DFT results

[MACE-MPA-0 (machine-learned potential)] Cu6NbO8 [Fm-3m], neutral O vacancy, 30-atom cell, from the pure elements: formation energy E_f = 1.79 eV
[r2SCAN meta-GGA] Ti2Si [P31m], neutral Ti vacancy (11-fold site), 27-atom cell, Si-rich: formation energy E_f = 2.91 eV
[BEEF-vdW] Sr2Ir5Ge4 [Fmmm], neutral point defect Vac_Ir (site 2 of 3), 33-site supercell, all Δμ = 0 relative to the elemental phases (remark: doubtful: it includes the strain energy of another functional's geometry): formation energy E_f = 0.85 eV
[MS-B86bl] PtNiSb4 [P2/m], neutral point defect Pt_Sb (next to 2 Ni, 1 Pt and 1 Sb), 24-site supercell, all Δμ = 0 relative to the elemental phases (remark: doubtful: it includes the strain energy of another functional's geometry): formation energy E_f = 1.43 eV
[r2SCAN meta-GGA] SnGe11 [Pm], neutral point defect Vac_Ge (site 9 of 11), 24-atom host supercell, Sn-rich regime: formation energy E_f = 2.16 eV
[MACE-MPA-0 (machine-learned potential)] RbCdInCl6 [P312], neutral Cl interstitial, 27-atom cell, from the pure elements: formation energy E_f = 0.41 eV
[TPSS] In2SbBi [I-42d], neutral point defect Vac_Bi, 32-site supercell, all Δμ = 0 relative to the elemental phases (remark: doubtful: it includes the strain energy of another functional's geometry): formation energy E_f = 1.62 eV
[r²SCAN+D3(BJ)] K2SiAs2 [Ibam], neutral point defect Vac_Si, 30-site supercell, all Δμ = 0 relative to the elemental phases (remark: doubtful: it includes the strain energy of another functional's geometry): formation energy E_f = 3.07 eV
[r²SCAN+D3(BJ)-ATM] SrZnSbF [P4/nmm], neutral Sr vacancy, 32-atom cell, from the pure elements (remark: doubtful): formation energy E_f = 4.15 eV
[GGA-PBEsol] PtAu2Zn [I-4m2], neutral point defect Vac_Au (site 1 of 2), 32-site supercell, all Δμ = 0 relative to the elemental phases: formation energy E_f = 1.04 eV
[r2SCAN meta-GGA] SrAuAs [P-6m2], neutral O interstitial, 36-atom cell, from the pure elements: formation energy E_f = -2.36 eV
[MACE-MPA-0 (machine-learned potential)] NbCo3 [P3m1], neutral point defect Vac_Co (site 5 of 5), 36-atom host supercell, Co-rich regime (remark: not the ground state): formation energy E_f = 2.00 eV